r²SCAN+U shifted to the HSE06 gap predicts that Cr₄OF₁₁ (space group P1, #1) has a static index of refraction (electronic only) of 1.74, an electronic dielectric constant of 3.03, a 589 nm refractive index of 1.81, a zero-frequency electronic birefringence Δn(0) of 0.296, a birefringence at 589 nm of 0.416 and a direct absorption edge (α = 1 μm⁻¹) of 2.75 eV. r2SCAN predicts that SrIn₂ (space group P6₃/mmc, #194) has an average net Bader charge per Sr atom of 1.32 e and an average net Bader charge per In atom of -0.66 e. r2SCAN predicts that ordered Hf₀.₂Zr₀.₈Co (space group P4/mmm, #123) has a real part of the dielectric function at 633 nm of 8.7 and an imaginary relative permittivity (2nk) at 633 nm of 16. As measured, MnF2 (rutile, P42/mnm) has a band gap of 9.0 eV. HSE06 gives cotunnite-type MnF₂ (space group Pnma, #62) a calculated minimum direct energy gap of 5.45 eV.